DFT results

Crystal  Space group  System  Theory  Remark  Surface energy [J/m²]
BiAsS3  #62  (0 1 0) face, 5.7 Å film  PBEsol  -  0.4
ZrIn3  #139  (1 0 0) face, 8.4 Å film  MS-B86bl  doubtful: it includes the strain energy of another functional's geometry  1.2
ScHfZn2  #225  (1 1 0) face, 4.6 Å film  r2SCAN  -  1.5
C49 ZrSi2  -  (1 0 0) face, 3.7 Å film  SCAN+rVV10  doubtful: it includes the strain energy of another functional's geometry  2.2